HLE17 predicts that CaTiO3 (calcium titanium oxide) in Imma has a calculated E_gap of 2.34 eV. In experiments on CaTiO3 (Pnma), the band gap is 3.4 eV (ceramic, approximate).
PBE0 gives Li2CdCl2Br2 in Cmmm a calculated E_gap of 5.06 eV.